First-principles data

MoCo7 (space group P-6m2) | PBEsol+SOC | magnetic moment per atom 0.89 μB/atom
NiCaO2 (space group P4/mmm, No. 123) | DFT (PBEsol) | magnetic moment per atom 0.00 μB/atom